Task: estimate the DFT (PBEsol) result for AlB2-type magnesium diboride.
Answer: ρ_calc 2.68 g/cm³, decomposition energy (negative if stable) -15 meV per atom and DOS at EF 0.23 per eV per atom
Measurements on it find a density of 2.57 g/cm³ (hexagonal, 298 K).

Q: What does r2SCAN+rVV10 give for ThSbTe (P4/nmm)?
A: The ρ_calc is 8.94 g/cm³, the decomposition energy (negative if stable) is -50 meV per atom, the atomisation energy per atom is 5.11 eV/atom and the DOS at EF is 0.41 per eV per atom.